Simulation summary

Compound & Case & Method & Remark & Vertical trap level E_T − E_V(a-InGaZnO4) for charge 0 → -1 [eV] & Franck-Condon shift in the final state of the 0 → -1 charge transition [eV] & ΔQ between the relaxed geometries of charge states 0 and -1 [amu^½ Å] \\
\hline
In_Hf defect near the interface between amorphous HfO2 and the amorphous InGaZnO4 beneath it & 5.7 Å into the amorphous HfO2 from interface 1, at a site bonded to 7 O & HSE06 & one site in one model; a metastable level; this method missed its lab check; includes rebonding & 3.01 & 1.89 & 6.4 \\